Computed values

[r2SCAN shifted to the HSE06 gap] Ca6Co(CN2)2N3 (P2_12_12, No. 18): long-wavelength index of refraction = 2.21, ε_∞ = 4.89, index of refraction n for 589 nm light = 2.44, static electronic birefringence = 0.155, Δn(589 nm) = 0.484, direct absorption onset at α = 1 μm⁻¹ = 2.35 eV
[DFT-r2SCAN] Zr(C2O4)(OH)2 (C2/c): elastic tensor component C46 = 2.8 GPa